Compound; Space group; Functional; Remark; Result
triclinic BaAl2GeS6; No. 1; r2SCAN; -; "elastic constant (C24) 4.4 GPa; elastic constant (C25) 2.2 GPa; elastic constant (C26) -8.9 GPa; elastic constant (C34) -3.3 GPa; elastic constant (C35) 6.0 GPa; elastic constant (C36) 1.7 GPa"
rhombohedral Sc2ZrRh4Zn; No. 166; r2SCAN; -; "elastic constant (C11) 250 GPa; elastic constant (C12) 125 GPa; elastic constant (C13) 121 GPa; elastic constant (C33) 252 GPa; elastic constant (C44) 59.1 GPa; elastic constant (C14) -3.5 GPa"
monoclinic ZnH2C4O4; No. 15; r2SCAN; -; "elastic constant (C44) 11.1 GPa; elastic constant (C55) 23.4 GPa; elastic constant (C66) 25.2 GPa; elastic constant (C15) -22.9 GPa; elastic constant (C25) 4.3 GPa; elastic constant (C35) -11.1 GPa"
hexagonal LaMgNi; No. 189; r2SCAN; -; "elastic constant (C11) 75.7 GPa; elastic constant (C12) 44.4 GPa; elastic constant (C13) 48.7 GPa; elastic constant (C33) 82.9 GPa; elastic constant (C44) 31.2 GPa"
tetragonal Sc4AgGa3; No. 123; r2SCAN; -; "elastic constant (C11) 157 GPa; elastic constant (C12) 27.2 GPa; elastic constant (C13) 75.3 GPa; elastic constant (C33) 113 GPa; elastic constant (C44) 69.9 GPa; elastic constant (C66) 23.1 GPa"
Y4Mg5Ag; C2/m; r2SCAN; -; elastic constant (C46) -11.2 GPa
MnN2S2; P-1; r²SCAN+rVV10; -; "elastic constant (C45) 1.0 GPa; elastic constant (C46) -1.0 GPa; elastic constant (C56) 1.0 GPa"
V5W2Al; I4/mmm; r2SCAN; -; "elastic constant (C11) 328 GPa; elastic constant (C12) 160 GPa; elastic constant (C13) 164 GPa; elastic constant (C33) 330 GPa; elastic constant (C44) 97.8 GPa; elastic constant (C66) 103 GPa"
AgBiGe2S6; C2/c; r2SCAN; -; "elastic constant (C11) 78.3 GPa; elastic constant (C12) 35.0 GPa; elastic constant (C13) 29.7 GPa; elastic constant (C22) 55.1 GPa; elastic constant (C23) 37.7 GPa; elastic constant (C33) 81.8 GPa"
monoclinic Y6C2TeS3; No. 12; r2SCAN; -; "elastic constant (C11) 148 GPa; elastic constant (C12) 39.6 GPa; elastic constant (C13) 59.5 GPa; elastic constant (C22) 183 GPa; elastic constant (C23) 61.9 GPa; elastic constant (C33) 152 GPa"
orthorhombic Y3Ni2Ge2; No. 71; r2SCAN; -; "elastic constant (C44) 24.6 GPa; elastic constant (C55) 46.4 GPa; elastic constant (C66) 64.4 GPa"
hexagonal Ti3RhPdIn3; No. 174; r2SCAN; -; "elastic constant (C11) 206 GPa; elastic constant (C12) 96.5 GPa; elastic constant (C13) 94.3 GPa; elastic constant (C33) 147 GPa; elastic constant (C44) 61.9 GPa"
orthorhombic Y2IrPdIn4; No. 38; r2SCAN; -; "elastic constant (C11) 116 GPa; elastic constant (C12) 96.4 GPa; elastic constant (C13) 70.3 GPa; elastic constant (C22) 144 GPa; elastic constant (C23) 73.1 GPa; elastic constant (C33) 142 GPa"
tetragonal Ta2Co2Au; No. 127; r2SCAN; -; "elastic constant (C11) 332 GPa; elastic constant (C12) 138 GPa; elastic constant (C13) 161 GPa; elastic constant (C33) 336 GPa; elastic constant (C44) 110 GPa; elastic constant (C66) 116 GPa"
monoclinic La6Sb3As2Te; No. 12; r²SCAN+rVV10; -; "elastic constant (C11) 144 GPa; elastic constant (C12) 20.8 GPa; elastic constant (C13) 24.2 GPa; elastic constant (C22) 109 GPa; elastic constant (C23) 58.8 GPa; elastic constant (C33) 105 GPa"
BaIn11Ga; C2/m; r2SCAN; -; "elastic constant (C44) 9.7 GPa; elastic constant (C55) 6.8 GPa; elastic constant (C66) 8.3 GPa; elastic constant (C15) -5.1 GPa; elastic constant (C25) -1.9 GPa; elastic constant (C35) -1.1 GPa"
tetragonal Ba2ScO3Br; No. 129; r2SCAN; -; "elastic constant (C11) 128 GPa; elastic constant (C12) 60.2 GPa; elastic constant (C13) 31.1 GPa; elastic constant (C33) 51.9 GPa; elastic constant (C44) 30.3 GPa; elastic constant (C66) 69.3 GPa"
tetragonal TiTa2W5; No. 139; r2SCAN; -; "elastic constant (C11) 370 GPa; elastic constant (C12) 207 GPa; elastic constant (C13) 199 GPa; elastic constant (C33) 373 GPa; elastic constant (C44) 67.7 GPa; elastic constant (C66) 65.8 GPa"
triclinic CsH3P2O6; No. 2; r2SCAN; -; "elastic constant (C44) 5.3 GPa; elastic constant (C55) 10.0 GPa; elastic constant (C66) 13.3 GPa; elastic constant (C14) 1.7 GPa; elastic constant (C15) -6.0 GPa; elastic constant (C16) -1.0 GPa"
orthorhombic CoIr5; No. 38; r2SCAN; -; "elastic constant (C44) 168 GPa; elastic constant (C55) 92.0 GPa; elastic constant (C66) 107 GPa"
orthorhombic Sr3In2Sn2; No. 71; r2SCAN; -; "elastic constant (C11) 87.1 GPa; elastic constant (C12) 16.1 GPa; elastic constant (C13) 20.9 GPa; elastic constant (C22) 57.1 GPa; elastic constant (C23) 16.9 GPa; elastic constant (C33) 82.4 GPa"
orthorhombic TiRu6Si5; No. 65; r2SCAN; -; "elastic constant (C11) 440 GPa; elastic constant (C12) 233 GPa; elastic constant (C13) 155 GPa; elastic constant (C22) 431 GPa; elastic constant (C23) 154 GPa; elastic constant (C33) 515 GPa"
Na5GeAs3; P21/c; r2SCAN; -; "elastic constant (C44) 15.9 GPa; elastic constant (C55) 16.5 GPa; elastic constant (C66) 20.7 GPa; elastic constant (C15) -2.0 GPa; elastic constant (C25) 1.1 GPa; elastic constant (C35) 5.1 GPa"
Pd3Cu4Au; P4/mmm; r2SCAN; -; "elastic constant (C11) 181 GPa; elastic constant (C12) 168 GPa; elastic constant (C13) 159 GPa; elastic constant (C33) 200 GPa; elastic constant (C44) 97.8 GPa; elastic constant (C66) 104 GPa"
orthorhombic BaMg2Ga4; No. 71; r2SCAN; -; "elastic constant (C11) 107 GPa; elastic constant (C12) 12.0 GPa; elastic constant (C13) 26.0 GPa; elastic constant (C22) 82.0 GPa; elastic constant (C23) 25.7 GPa; elastic constant (C33) 102 GPa"
tetragonal Ir2TaAl; No. 123; r2SCAN; -; "elastic constant (C11) 493 GPa; elastic constant (C12) 147 GPa; elastic constant (C13) 188 GPa; elastic constant (C33) 443 GPa; elastic constant (C44) 163 GPa; elastic constant (C66) 112 GPa"
monoclinic C7H14BiNO2S2; No. 4; r²SCAN+rVV10; -; "elastic constant (C11) 23.4 GPa; elastic constant (C12) 8.3 GPa; elastic constant (C13) 10.4 GPa; elastic constant (C22) 25.6 GPa; elastic constant (C23) 7.8 GPa; elastic constant (C33) 22.7 GPa"
monoclinic Na2Ti6O13; No. 12; r2SCAN; -; "elastic constant (C11) 149 GPa; elastic constant (C12) 82.0 GPa; elastic constant (C13) 85.5 GPa; elastic constant (C22) 265 GPa; elastic constant (C23) 97.1 GPa; elastic constant (C33) 283 GPa"
triclinic MnTa2F12; No. 2; r²SCAN+U+rVV10; -; "elastic constant (C44) 17.5 GPa; elastic constant (C55) 19.9 GPa; elastic constant (C66) 12.1 GPa; elastic constant (C14) -4.2 GPa; elastic constant (C15) -1.4 GPa; elastic constant (C16) 0.8 GPa"
monoclinic GeCl2; No. 15; r²SCAN+rVV10; elastically unstable; "elastic constant (C11) 30.4 GPa; elastic constant (C12) 8.6 GPa; elastic constant (C13) 16.9 GPa; elastic constant (C22) 14.7 GPa; elastic constant (C23) 6.8 GPa; elastic constant (C33) 19.6 GPa"
tetragonal PrCo2B2; No. 139; r2SCAN; -; "elastic constant (C11) 319 GPa; elastic constant (C12) 96.7 GPa; elastic constant (C13) 83.7 GPa; elastic constant (C33) 206 GPa; elastic constant (C44) 80.1 GPa; elastic constant (C66) 141 GPa"
tetragonal NbSiSb; No. 129; r2SCAN; -; "elastic constant (C11) 265 GPa; elastic constant (C12) 81.8 GPa; elastic constant (C13) 78.8 GPa; elastic constant (C33) 268 GPa; elastic constant (C44) 109 GPa; elastic constant (C66) 133 GPa"